Calculations on PuS6Y5 in C2/m with DFT-r2SCAN yield a volume of 21.3 A^3/atom.

With DFT-r2SCAN, we obtain for As4Co3La2Ru in P-4m2 a second-order elastic constant C11 of 228 GPa, a second-order elastic constant C12 of 74.5 GPa, a second-order elastic constant C13 of 92.9 GPa, a second-order elastic constant C33 of 219 GPa, a second-order elastic constant C44 of 85.7 GPa and a second-order elastic constant C66 of 59.3 GPa.

With DFT-r2SCAN, we obtain for ordered Mg2.5Zn0.5Rh2 in P4/mmm a mean Bader charge on magnesium atoms of 1.58 e, a mean Bader charge on rhodium atoms of -1.70 e and a mean Bader charge on zinc atoms of -1.09 e.

With r²SCAN+U, we obtain for MnCr2VO6 in P1 an energy above hull (E_hull) of 55 meV/atom and a ρ_calc of 5.04 g cm⁻³.

With r²SCAN+rVV10, we obtain for GePuRbTe3 in P21/m a 4p orbital population per Rb atom (occupied states) of 6.0, a centre of gravity of the occupied Rb 4p states with respect to the top of the valence band of -11.53 eV, a 6d orbital population per Pu atom (occupied states) of 2.1, a 5f orbital population per Pu atom (occupied states) of 5.4, a centre of gravity of the occupied Pu 5f states with respect to the top of the valence band of -0.73 eV and a 4s orbital population per Ge atom (occupied states) of 1.7.

With DFT-r2SCAN, we obtain for AsO6Rh2 in Pnnm a calculated VBM–CBM gap of 0.00 eV.

With DFT-r2SCAN, we obtain for Al3Hf2Mn in P63/mmc (remark: metallic, and in good metals electrons carry most of the heat) a Pugh's ratio B/G of 1.20, a longitudinal wave speed cL of 5.63 km s⁻¹, a transverse elastic wave velocity vt of 3.54 km s⁻¹, an average sound speed v_avg of 3.89 km s⁻¹, a Debye temp. of 451 K and a minimum lattice thermal conductivity κ_min of 1.1 W/m-K.

Calculations on O3Sn2 in C2/m with r²SCAN+rVV10 yield a mean Bader charge on tin atoms of 1.96 e and a mean Bader charge on oxygen atoms of -1.31 e.